Calculated properties

At the GGA-PBEsol level, tetragonal In5N4As (I-4m2, no. 119) shows a formation energy of 0.07 eV/atom.